DFT results

Task: estimate the DFT (r2SCAN) result for MgGa5 [P-62m].
Answer: formation energy 0.07 eV per atom

Task: estimate the DFT (r2SCAN) result for the 119Sn Mössbauer spectrum of NiSnOS [No. 2].
Answer: chemical isomer shift of tin relative to SnO₂ or CaSnO₃ 2.73 mm/s, Mössbauer quadrupole splitting of tin 2.37 mm/s, EFG tensor eigenvalue V_zz for Sn -28.0 ×10²¹ V/m² and asymmetry parameter of the electric field gradient at Sn 0.38